DFT results

AlScLa2O6 (space group I4/m) by GGA-PBE -> electron band mass 0.68 m_e
MoMnN2 (space group P-6m2), +1% biaxial strain in the (11-20) plane by HSEsol -> largest local magnetic moment (spin contribution) 3.732 Bohr magnetons
TiPtS4 (space group P2/m) by PBE+D3(BJ) (remark: doubtful: the gap is so narrow that the bands may be inverted) -> orientationally averaged effective hole mass (harmonic average) 0.438 m_e
SnGe (space group Imm2), +2.4% uniaxial strain along [010] by revPBE -> theoretical energy gap 0.00 eV
W2Mo2S7Te (space group P3m1) by PBE+D3(BJ) -> orientationally averaged effective hole mass (harmonic average) 0.978 m_e, VRH shear modulus G 46.78 GPa, modulus of elasticity (Hill average) 112.4 GPa, C11 230.5 GPa, C12 49.94 GPa
B7N2P3As2 (space group Imm2) by GGA-PBEsol -> E_form -0.15 eV/atom
NbTaK2O6 (space group R3m), -2.25% biaxial strain in the (0001) plane, other dimensions held by HSE (remark: doubtful: the cell may not be fully relaxed) -> theoretical direct band gap 3.325 eV
AlGaIn2P4 (space group Cm), -1% biaxial strain in the (001) plane by r²SCAN -> strain energy per atom 1.990 meV atom⁻¹, mean in-plane stress (negative in compression) -1.405 GPa
TaNb4C5 (space group P-6m2) by PET-OMAD-S (machine-learned potential) (remark: without LO-TO splitting) -> maximum zone-center phonon frequency (no LO-TO splitting) 641 cm-1
Ni4GeSi3 (space group R3), -1.2% biaxial strain in the (0001) plane by r²SCAN -> out-of-plane strain normal to (0001) 1.287 %
1T-TiSe2 by PBE+D3(BJ) -> mass density 5.548 g cm⁻³, average nearest-neighbor distance 2.541 Å, a-axis lattice constant 3.482 Å, cell parameter along the c axis 5.867 Å, Ti-site bond length averaged over the 6 nearest neighbours 2.541 Å; vs experiment: density = 5.26 g/cm³ (hexagonal), a = 3.54, c = 6.01 Å (1T)
ZnHgSSe (space group P4/mmm) by SCAN (remark: doubtful: it includes the strain energy of another functional's geometry) -> E_form -0.24 eV/atom
ScInN2 (space group C2/m), -2.25% biaxial strain in the (001) plane by r2SCANh -> theoretical energy gap 2.54 eV
Na2PdI6 (space group I4/mmm) by r²SCAN -> theoretical energy gap 0.21 eV
Pd2IrCo2Si5 (space group P4mm) by PET-OMat-S (machine-learned potential) -> V/N 12.7 Å3/atom
NbRuO4 (space group Cmmm), +2.4% biaxial strain in the (001) plane by DFT-LDA -> net spin moment 0.15 μ_B/atom
WMoO6 (space group P21/m), -1% biaxial strain in the (001) plane by GGA-PBEsol -> strain energy per atom 2.271 meV atom⁻¹, mean in-plane stress (negative in compression) -2.372 GPa
ZnCsCl3 (space group R-3m) by SevenNet-0 (machine-learned potential) -> VRH shear modulus G 7.80 GPa, modulus of elasticity (Hill average) 20.82 GPa, C11 29.66 GPa, C12 15.67 GPa, C13 12.96 GPa, C33 48.44 GPa
SnTiSe2Te2 (space group P3m1) by DFT-LDA (remark: doubtful: it relaxed to a cell whose proportions differ from the given one's by over 8%) -> N(E) within ~0.2 eV of E_F 0.682 states/eV per atom
MoW2S3Se3 (space group Cm), -0.8% biaxial strain in the (001) plane by PBE+D3(BJ) -> longest Se–neighbour distance in the first coordination sphere 2.537 Å, out-of-plane strain normal to (001) 0.221 %
Mo3ZrN4 (space group P-3m1), at 6 GPa by PET-OMat-S (machine-learned potential) -> V/N 10.4 Å3/atom
SnZrPtSe6, ultrathin sheet by r2SCAN+SOC -> theoretical direct band gap 1.280 eV
SnO, ultrathin sheet, +2.4% uniaxial strain along a shortest lattice vector by PET-OMAD-S (machine-learned potential) -> strain energy per atom 0.000 meV atom⁻¹, 2D uniaxial stress σ (positive in tension) 0.029 N/m
ZrHfO4 (space group R-3m) by SevenNet-0 (machine-learned potential) -> V/N 11.1 Å3/atom